LDA+SOC predicts that NiFe5 (P4/mmm) (remark: not the ground state) has a density of states within about 0.2 eV of the Fermi level of 1.046 states/eV per atom, a largest spin moment on one atom of 2.337 μB and a largest orbital moment on one atom, in size of 0.063 μB.
GGA-PBEsol gives Be2CdZn3Te6 (P3m1) a volume of 26.9 Å³/atom.